{"formula": "DyMg2Ru", "sg": "Pnma", "xc": "r2SCAN meta-GGA", "remark": "4f moments left out", "net magnetic moment [μB per atom]": 0.0}
{"formula": "NbTa4C4", "sg": "#87", "xc": "DFT (PBEsol)", "net magnetic moment [μB per atom]": 0.0}
{"formula": "Al2Ti5C3 MAX phase", "xc": "r2SCAN meta-GGA", "net magnetic moment [μB per atom]": 0.0}
{"formula": "Al2CoHf", "sg": "#63", "xc": "r2SCAN meta-GGA", "net magnetic moment [μB per atom]": 0.0}
{"formula": "CaSnO3", "sg": "Pnma", "xc": "r²SCAN+U", "net magnetic moment [μB per atom]": 0.0}
{"formula": "GaSiTe", "sg": "#166", "xc": "r²SCAN+rVV10", "net magnetic moment [μB per atom]": 0.0}
{"formula": "In2GeS4", "sg": "#12", "xc": "r2SCAN meta-GGA", "net magnetic moment [μB per atom]": 0.0}
{"formula": "Pt13B2", "sg": "#2", "xc": "r2SCAN meta-GGA", "net magnetic moment [μB per atom]": 0.0}